Simulation summary

According to r2SCAN+rVV10, trigonal ZnSnCl6 (20-21) (space group P312) (remark: perhaps lowered by a distortion) has a surface energy per unit area of 0.27 J/m².